compound	system	method	remark	result
interstitial N at the metastable form of the coincidence interface of NiAl(110) with N-terminated wurtzite AlN(000-1)	preferred site, area per solute 0.93 nm², surface cell ratio 8:11, relative rotation 12.4°, residual AlN strain 3.7% / -2.7%	r2SCAN	an idealized interface, with no sites tried inside the AlN; the clean interface may be only metastable	nearest Al neighbor distance of the N solute 1.94 Å; nearest Ni neighbor distance of the N solute 2.07 Å; atoms-in-molecules (AIM) charge of the N solute atom -2.30 e; N solute Voronoi volume 9.0 Å3
N interstitial solute at the Sigma 3 (112) symmetric tilt grain boundary with [11̄0] tilt axis in CsCl-type RhAl	most stable site, solute coverage of 1 atom per 0.87 nm²	r2SCAN	-	nearest Al neighbor distance of the N solute 1.88 Å; nearest Rh neighbor distance of the N solute 2.07 Å; atoms-in-molecules (AIM) charge of the N solute atom -2.04 e; N solute Voronoi volume 8.7 Å3
interstitial N at the metastable form of the Σ5 (310)[001] symmetric tilt grain boundary in θ-CuAl2	most stable site, one solute atom per 0.91 nm²	r2SCAN	a lower structure may exist	nearest Al neighbor distance of the N solute 1.88 Å; N solute Voronoi volume 11.4 Å3
N interstitial solute at the Sigma 3 (111) symmetric tilt grain boundary with [11̄0] tilt axis in CsCl-type RuAl	most stable site, solute coverage of 1 atom per 0.62 nm²	r2SCAN	-	nearest Al neighbor distance of the N solute 1.84 Å; nearest Ru neighbor distance of the N solute 2.02 Å; atoms-in-molecules (AIM) charge of the N solute atom -1.75 e; N solute Voronoi volume 9.7 Å3
interstitial N at the coincidence interface of RuAl(110) with N-terminated TiN(111)	most stable site, one solute atom per 1.64 nm², matched at 13:21 surface cells, rotated by 11.3°, TiN strained by 1.7% and -1.2%	r2SCAN	an idealized interface, with no sites tried inside the TiN	nearest Al neighbor distance of the N solute 1.86 Å; nearest Ru neighbor distance of the N solute 2.06 Å; atoms-in-molecules (AIM) charge of the N solute atom -1.73 e; local magnetic moment of the N solute from Hirshfeld analysis 0.00 Bohr magnetons; N solute Voronoi volume 8.4 Å3
interstitial N in the Σ9 (221)[11̄0] symmetric tilt GB of CsCl-structure NiAl	most stable site, solute coverage of 1 atom per 0.74 nm²	r2SCAN	-	nearest Al neighbor distance of the N solute 1.93 Å; nearest Ni neighbor distance of the N solute 1.94 Å; atoms-in-molecules (AIM) charge of the N solute atom -2.48 e; N solute Voronoi volume 8.4 Å3
interstitial N at the coincidence interface of Al-terminated θ-CuAl2(001) with TiN(001)	most stable site, one solute atom per 0.72 nm², matched at 1:4 surface cells, rotated by 0°, TiN strained by 0.3% and 0.3%	r2SCAN	an idealized interface, with no sites tried inside the TiN	nearest Al neighbor distance of the N solute 1.95 Å; nearest Ti neighbor distance of the N solute 2.00 Å; atoms-in-molecules (AIM) charge of the N solute atom -2.42 e; N solute Voronoi volume 9.5 Å3
interstitial N at the Al₃Sc(111)/Ta-terminated WC-type TaN(0001) interface	preferred site, area per solute 0.87 nm², surface cell ratio 1:4, relative rotation 0°, residual TaN strain -1.6% / -1.6%	r2SCAN	an idealized interface, with no sites tried inside the TaN	nearest Al neighbor distance of the N solute 1.95 Å; nearest Sc neighbor distance of the N solute 2.10 Å; nearest Ta neighbor distance of the N solute 2.15 Å; N solute Voronoi volume 9.2 Å3